{"compound": "ordered TiS0.5Se1.5", "system": "nanosheet, same cell size and shape as Sn2SSe3", "method": "GGA-PBEsol", "reciprocal of the direction-averaged inverse hole effective mass [m0]": 0.241}